| crystal | symmetry | method | result |
|---|---|---|---|
| tetragonal NiPt2Au | P4/mmm | r²SCAN | site moments (Ni) 1.11 μB; site moments (Pt) 0.31 μB |
| monoclinic Mg2CrSbO6 | P21/m | r2SCAN+U | site moments (Cr) 2.45 μB |